Computed values

Formula	Symmetry	System	Method	Remark	Formation enthalpy [eV]
trigonal Ta<sub>7</sub>NbN<sub>4</sub>	P3m1	neutral Ta self-interstitial (Ta<sub>i</sub>), 48-atom cell, from the pure elements	PET-OMat-S (machine-learned potential)	-	8.95
Mg2Ni3As	R-3m	neutral As-on-Ni antisite, 24-atom cell, from the pure elements	HSE06 hybrid DFT	doubtful: it includes the strain energy of another functional's geometry	0.93
rhombohedral Ti<sub>5</sub>Al<sub>2</sub>N<sub>3</sub>	R-3m	neutral Ti self-interstitial (Ti<sub>i</sub>), 40-atom cell, from the pure elements	PET-OMat-S (machine-learned potential)	-	3.80
B-tantalum pentoxide	-	neutral O monovacancy (V<sub>O</sub>) (site 3 of 3), 28-atom cell, Ta-rich	HSE06 hybrid DFT	doubtful: it includes the strain energy of another functional's geometry	2.41